DFT results

Within TASK on r2SCAN geometries, SiGe (F-43m) with V on 1.56% of the Si sites (3.7×10²⁰ cm⁻³) (ordered alloy, periodic array of neutral dopants, at the undoped r2SCAN lattice, no spin-orbit coupling) (remark: not checked against measurements) is found to have a ⟨E⟩ of the spin-majority V d level in the valence band w.r.t. the valence band top of -0.40 eV, a bottom of the majority-spin V d level in the valence band (above the valence band edge) of -0.54 eV, a top of the majority-spin V d level in the valence band above the valence band edge of -0.24 eV, a filling of the majority-spin V d level in the valence band of 100 % and a share on V of the majority-spin V d level in the valence band of 65 %.